According to r2SCAN+rVV10, a-Si20.7Al8.1Zr8.1O49.1N13.9 (remark: a learned potential made the glass) has a high-frequency relative permittivity (ε_∞) of 3.30 and a static permittivity ε_s of 9.08.

At the r2SCAN+rVV10 level, amorphous germanium-phosphorus-selenium-sulfur (36 at.% Ge, 7 at.% P, 51 at.% Se and 6 at.% S) (remark: a learned potential made the glass) shows a high-frequency relative permittivity (ε_∞) of 7.75 and a static permittivity ε_s of 12.0.

At the r2SCAN+rVV10 level, a-Si30.1Al10O29.4N30.6 (remark: a learned potential made the glass) shows a high-frequency relative permittivity (ε_∞) of 3.24 and a static permittivity ε_s of 7.15.

According to r2SCAN+rVV10, amorphous Si50K30Na20 oxide (remark: a learned potential made the glass) has a high-frequency relative permittivity (ε_∞) of 2.25 and a static permittivity ε_s of 6.13.

According to r2SCAN+rVV10, amorphous germanium-antimony-selenium (25 at.% Ge, 20 at.% Sb and 55 at.% Se) (remark: a learned potential made the glass) has a high-frequency relative permittivity (ε_∞) of 9.80 and a static permittivity ε_s of 18.9.

According to r2SCAN+rVV10, a-Si21.5Mg15.9B3.3O50.5N8.9 (remark: a learned potential made the glass) has a high-frequency relative permittivity (ε_∞) of 2.68 and a static permittivity ε_s of 7.05.

At the r2SCAN+rVV10 level, a-Ta-La-Hf-O (cation ratio Ta:La:Hf = 50:31:19) (remark: a learned potential made the glass) shows a high-frequency relative permittivity (ε_∞) of 4.21 and a static permittivity ε_s of 20.4.

According to r2SCAN+rVV10, a-Si26.3La15.4O23.3N35 (remark: a learned potential made the glass) has a high-frequency relative permittivity (ε_∞) of 4.27 and a static permittivity ε_s of 15.7.

At the r2SCAN+rVV10 level, amorphous Zn35Si30W20Sn15 oxide (remark: a learned potential made the glass) shows a high-frequency relative permittivity (ε_∞) of 3.20 and a static permittivity ε_s of 8.73.

At the r2SCAN+rVV10 level, amorphous Zn46In26Si15Mg13 oxide (remark: a learned potential made the glass) shows a high-frequency relative permittivity (ε_∞) of 3.72 and a static permittivity ε_s of 13.0.

At the r2SCAN+rVV10 level, a-Hf22.6La15O51.8N10.6 (remark: a learned potential made the glass) shows a high-frequency relative permittivity (ε_∞) of 4.83 and a static permittivity ε_s of 25.0.

At the r2SCAN+rVV10 level, amorphous germanium-selenium-sulfur (25 at.% Ge, 8 at.% Se and 67 at.% S) (remark: a learned potential made the glass) shows a high-frequency relative permittivity (ε_∞) of 4.41 and a static permittivity ε_s of 5.58.

At the r2SCAN+rVV10 level, a-HZO (Zr:Hf = 83:17) (remark: a learned potential made the glass) shows a high-frequency relative permittivity (ε_∞) of 4.59 and a static permittivity ε_s of 21.7.

At the r2SCAN+rVV10 level, amorphous Al-doped HfO2 (7 cation % Al) (remark: a learned potential made the glass) shows a high-frequency relative permittivity (ε_∞) of 4.32 and a static permittivity ε_s of 20.3.

According to r2SCAN+rVV10, a-Al-Si-Hf-Ta-O (cation ratio Al:Si:Hf:Ta = 43:21:18:18) (remark: a learned potential made the glass) has a high-frequency relative permittivity (ε_∞) of 3.21 and a static permittivity ε_s of 10.2.

At the r2SCAN+rVV10 level, a-Ta-Ge-Te-O (cation ratio Ta:Ge:Te = 71:5:24) (remark: a learned potential made the glass) shows a high-frequency relative permittivity (ε_∞) of 4.29 and a static permittivity ε_s of 20.8.

At the r2SCAN+rVV10 level, amorphous Si93Zr7 oxide (remark: a learned potential made the glass) shows a high-frequency relative permittivity (ε_∞) of 2.28 and a static permittivity ε_s of 4.36.

At the r2SCAN+rVV10 level, amorphous germanium-silicon-selenium-sulfur (25 at.% Ge, 8 at.% Si, 33 at.% Se and 34 at.% S) (remark: a learned potential made the glass) shows a high-frequency relative permittivity (ε_∞) of 5.01 and a static permittivity ε_s of 7.02.

At the r2SCAN+rVV10 level, amorphous germanium-selenium (47 at.% Ge and 53 at.% Se) (remark: a learned potential made the glass) shows a high-frequency relative permittivity (ε_∞) of 10.3 and a static permittivity ε_s of 20.8.

At the r2SCAN+rVV10 level, a-In-Zn-Zr-O (cation ratio In:Zn:Zr = 40:37:23) (remark: a learned potential made the glass) shows a high-frequency relative permittivity (ε_∞) of 4.36 and a static permittivity ε_s of 17.9.

At the r2SCAN+rVV10 level, amorphous silicon-tellurium (37 at.% Si and 63 at.% Te) (remark: a learned potential made the glass) shows a high-frequency relative permittivity (ε_∞) of 8.87 and a static permittivity ε_s of 12.6.

At the r2SCAN+rVV10 level, amorphous Ga50Zn50 oxide (remark: a learned potential made the glass) shows a high-frequency relative permittivity (ε_∞) of 3.76 and a static permittivity ε_s of 11.7.

According to r2SCAN+rVV10, a-Zn-In-Hf-Ga-O (cation ratio Zn:In:Hf:Ga = 46:26:15:13) (remark: a learned potential made the glass) has a high-frequency relative permittivity (ε_∞) of 4.24 and a static permittivity ε_s of 15.5.

According to r2SCAN+rVV10, a-Hf-Y-Si-O (cation ratio Hf:Y:Si = 71:19:10) (remark: a learned potential made the glass) has a high-frequency relative permittivity (ε_∞) of 4.09 and a static permittivity ε_s of 17.3.